FeNaCs2F6 (111) surface (Fm-3m), another cut by r²SCAN (remark: may be polar) => surface energy 0.66 J/m²
perovskite praseodymium scandate (001) surface by r²SCAN => surface energy 1.46 J/m²
TaIr (Pmma), (100) surface by r²SCAN => surface energy 2.39 J/m²
B2AsP (100) surface (P-4m2) by r2SCAN+rVV10 => surface energy 2.02 J/m²